Computed values

Within DFT (r2SCAN), TiHfNbC3 (Imm2) is found to have a lattice constant a of 3.173 Å, a lattice constant b of 4.490 Å, a lattice constant c of 9.517 Å, a density of 8.702 g/cm³ and a mean distance to the nearest neighbour of 2.221 Å.